Calculated properties

r2SCAN gives the (10-10) surface of IrAl3 (P63/mmc) (Na3As-type structure, 18.5 Å slab, relaxed in the 1×1 cell, a cut that shares one atomic plane's atoms between the two sides, with Al outermost on both sides, for the Al atom 2.37 Å below the outermost atom) an outward displacement from the bulk site of 0.03 Å, a lateral displacement from the bulk site of 0.01 Å, a Bader charge of 1.86 e and a shortest Al-Ir distance of 2.543 Å.
r2SCAN predicts that the (11-22) surface of aluminum nitride (AlN) (P6<sub>3</sub>mc, #186) (wurtzite structure, 18.4 Å slab, relaxed in the 1×1 cell, a corrugated cut whose sides interlock by 0.31 Å, with Al outermost on one side and N on the other, on the side cut with N outermost, for the Al atom 1.28 Å below the outermost atom) (remark: may depend on the slab's thickness) has an outward displacement from the bulk site of 0.02 Å, a lateral displacement from the bulk site of 0.15 Å, a Bader charge of 2.40 e, a shortest Al-N distance of 1.83 Å and an atomic magnetic moment of 0.01 μB.